Simulation summary

r²SCAN+rVV10 predicts that the reaction Si-O + HF → Si-F + H-O of one molecule with one Si-O bond in glassy phosphosilicate network of composition Si32P4O74 with 0.125 P atoms per Si (at one 1.6 Å bond picked for a low transition state, with the attacked Si bonded to 4 O, and the leaving O to 2 Si at an angle of 147° to the bond, in the product) (remark: the glass is a bond-switching model; the molecule splits at another bond first) has a Si–O distance (attacked atom to leaving atom) of 2.98 Å, a distance from the molecule-derived F to the attacked Si site of 1.58 Å, a distance between the F of the molecule and the transferred H of 2.61 Å and a distance d(O–H) between the leaving and transferred atoms of 0.99 Å.
r²SCAN+rVV10 predicts that (dimethylamino)dimethyl(octyl)silane adsorbed on amorphous Al2O3 with 7.2 OH per 100 Å² of surface (2.22 nm² cell) (remark: crowded by its periodic images; one patch of a glass that a learned potential made; the slab has a lower form) has a minimum interatomic distance between N of the adsorbed molecule and Al of the substrate surface of 2.11 Å, a maximum fractional increase in the molecule's Si-N bond length upon adsorption of 6 % and a net QTAIM (Bader) charge of the adsorbed species of 0.02 e.
LAK on r²SCAN geometries gives a Zn atom (neighbours O at 1.96, 1.96, 2.02 and 2.11 Å; nearest metal Ga at 2.88 Å; 4.61 Å from the defect) at an O vacancy (charge +1; the missing O was bonded to 2 Ga and 1 Zn; nearest metals Ga at 1.5 Å, Zn at 2.3 Å, Ga at 2.4 Å, Ga at 3.0 Å and Zn at 3.5 Å) in amorphous gallium-zinc oxide (5:1 Ga:Zn) (remark: not checked against measurements; a learned potential made the glass; the isotropic part lacks core polarization; this form is never the stable one in HSE06) a ⁶⁷Zn isotropic hyperfine parameter A_iso of 7.1 MHz, a zinc-67 principal hyperfine parameter A of smallest magnitude of 6.2 MHz, a ⁶⁷Zn hyperfine principal value (intermediate in magnitude) of 6.8 MHz and a largest-magnitude principal value of the ⁶⁷Zn hyperfine tensor of 8.4 MHz.
r²SCAN+rVV10 gives a top Hf atom (originally bonded to 6 F) carrying 1 H (the surface has 1 F fewer) on amorphous-state HfF4 (1.39 nm² cell) (remark: one site of one small amorphous model) a Hf Bader charge of 2.75 e, an outward movement of the Hf atom of 0.01 Å, a minimum bond length of the Hf atom to the surface of 2.05 Å and a number of surface bonds retained by the Hf atom of 4.
transition-state theory with Eckart tunneling on ωB97M-V//ωB97X-D3(BJ) predicts that the gas-phase reaction WF6 + SiF(OH)(OSiH3)2 → W(OSiF(OSiH3)2)F5 + HF (second reactant: a molecular model of a silanol beside a fluoride; surface modeled: silica) (remark: not checked against measurements) has a log10(k∞/cm³ molecule⁻¹ s⁻¹) at 100 °C of -24.4, a log10(k∞/cm³ molecule⁻¹ s⁻¹) at 200 °C of -22.7, a log10(k∞/cm³ molecule⁻¹ s⁻¹) at 300 °C of -21.6 and a log10(k∞/cm³ molecule⁻¹ s⁻¹) at 400 °C of -20.8.
LDA on r²SCAN+rVV10 geometries gives a vacuum-separated HfO2 (111) slab containing 5 cation planes and constructed from the nonpolar orthorhombic structure (space group Pbcn) (indexed on a 4.9 × 5.7 × 5.2 Å cell, with 2 × (O replaced by NH) on each face per 48 Å² cell) (remark: not checked against measurements; it may have no barrier to the lower form; only metastable) a surface energy (mean of both faces, relative to the crystal and free NH3 and H2O at 0 K) of 2.19 J/m2, a relative energy ΔE with the bulk m-phase (P21/c) and isolated NH3 and H2O at 0 K as reference states of 843.3 meV per cation and an E(products) − E(reactants) per O replaced by NH when the bare slab reacts with NH3 and liberates H2O of 0.932 eV.
HSE06 on r²SCAN geometries gives an O atom (bonded to 3 In and 1 Ga; 3.06 Å from the defect) at interstitial H (charge -1; as a hydroxyl; nearest metals Zn at 2.4 Å, In at 2.7 Å, In at 2.8 Å, Ga at 2.9 Å and In at 3.1 Å) in In-Ga-Zn oxide (amorphous, 2:2:1 metal atomic ratio) (remark: such values missed their lab check; a learned potential made the glass; metals trap two of the electrons, and in HSE06 such forms are almost never as stable as charge +1) an oxygen-17 quadrupolar coupling C_Q of -3.24 MHz.
PBE0-D3(BJ) gives the gas-phase reaction InF3 + H2S → InF2(SH) + HF (remark: not checked against measurements) a heat of reaction at 298 K (ΔH, negative if exothermic) of -55.7 kJ mol⁻¹ and a molar reaction entropy Δ_rS_m at 298 K and 1 bar of 2 J/(mol K).
RPBE//r²SCAN+rVV10 predicts that the reaction OH(surface) + 1/2 Cl2(g) → Cl(surface) + 1/2 O2(g) + 1/2 H2(g) on OH-covered bixbyite-type In2O3(111) with 3.4 nm⁻² bridge-bonded OH, after one-for-one Cl-for-OH exchange of 0.6 OH nm⁻² (1.78 nm² cell) (remark: not checked against measurements) has a mean energy change of the reaction on going from zero to this coverage of 0.58 eV.
RPBE//rev-vdW-DF2 predicts that the dissociation of adsorbed CH2CHOH into adsorbed CH2COH and H on Rh(111) (remark: not checked against measurements) has a ΔE_rxn (species adsorbed separately) of -0.29 eV.
ωB97M-V/SMD//B3LYP-D4 predicts that the aqueous cleavage of the Ge-H bond of Ge(GeH3)2(SiH3)-H (a cluster model of SiGe) by OH⁻ (3 further explicit waters, etchant at 1 mol/L, direct path with no adduct) (remark: this method missed its lab check; the change with temperature is unreliable; ωB97M-V's barriers for Ge and SiGe are far above those from measured etch rates) has an overall free-energy barrier ΔG‡ (80 °C, largest climb from the reactants or any earlier minimum) of 134.8 kJ mol⁻¹ and a log10 k (Eyring, per bond, k in s⁻¹, 80 °C, 1 M etchant) of -7.1.
scalar-relativistic PBE0 gives an isolated Pd⁰–Sn⁰ atom pair (lowest electronic state found, relative to the separate atoms) (remark: not checked against measurements) an interaction energy ΔE_int at 0.35 Å of 8807.6 eV, an interaction energy ΔE_int at 0.4 Å of 6072.8 eV, an interaction energy ΔE_int at 0.45 Å of 4385.1 eV, an interaction energy ΔE_int at 0.5 Å of 3264.4 eV, an interaction energy ΔE_int at 0.6 Å of 1860.8 eV and an interaction energy ΔE_int at 0.7 Å of 1064.8 eV.
rev-vdW-DF2 with spin-orbit coupling gives a 3-layer stack of InSe in AbbA CaaC AbbA stacking (sites lettered from the bottom, anions in capitals, doped by two symmetric gates, carriers at 300 K, atoms held fixed, steps are vacuum above minus below, each extrapolated to the plane midway between the outermost atoms) (remark: the same calculation in r2SCAN+rVV10 missed its lab check) an electrostatic potential step at p = 3×10¹³ cm⁻² of 0.0 mV, an electrostatic potential step at p = 1×10¹³ cm⁻² of 0.0 mV, an electrostatic potential step at p = 0.3×10¹³ cm⁻² of 0.0 mV, an electrostatic potential step Δφ in the undoped limit of 0.0 mV, a potential jump when doped with 0.3×10¹³ e⁻/cm² of 0.0 mV and a potential jump when doped with 1×10¹³ e⁻/cm² of 0.0 mV.
DFT-r2SCAN predicts that an O atom (bonded to 4 Zn; 3.21 Å from the defect) at an O vacancy (charge 0; the missing O was bonded to 1 In, 1 Ga and 1 Zn; nearest metals Ga at 1.7 Å, Zn at 1.8 Å, In at 2.4 Å, Zn at 3.2 Å and In at 3.4 Å) in glassy InGaZnO4 (remark: not checked against measurements; a learned potential made the glass; with the core hole its sign may differ) has an initial-state chemical shift of the O 1s binding energy from its mean in the defect-free film of -0.25 eV and a defect-induced initial-state shift in the O 1s binding energy of the same atom of -0.05 eV.
RPBE//r²SCAN+rVV10 predicts that the reaction O-Hf(MeCp)2(OMe)* + O3 → O-Hf(MeCp)(OMe)(MeCpO3)* (oxidant's insertion; following O-H* + Hf(MeCp)2Me(OMe) → O-Hf(MeCp)2(OMe)* + CH4; the grafted Hf is bonded to one O of the surface) on SiO2(101) surface (α-cristobalite) bearing 4.9 OH/nm² as single silanols (1.63 nm² cell) (remark: not checked against measurements) has an adsorption energy before reaction (negative if bound) of -0.22 eV, an E(product) − E(separated reactants) of -0.34 eV and a best-site reaction energy, separated reactants to product (best of the sites found) of -0.49 eV.
ωB97M-V//PBE0-D3(BJ) predicts that the gas-phase reaction NbCl4(NHMe) → NbCl4 + NHMe (remark: not checked against measurements) has a DH_298 (bond dissociation enthalpy) of 245.1 kJ mol⁻¹, a ΔG (298 K, 1 bar) of 193 kJ mol⁻¹, a ΔG (500 K, 1 bar) of 157 kJ mol⁻¹ and a ΔG (700 K, 1 bar) of 122 kJ mol⁻¹.